First-principles data

optB88-vdW//rev-vdW-DF2 predicts that the reaction HCOOH* → COOH* + H* on Mo(110) (remark: the same calculation in rev-vdW-DF2 missed its lab check) has an activation energy (Ea) relative to the adsorbed reactant state of 0.49 eV and an Ea,app (from the gas-phase reactant) of -1.23 eV.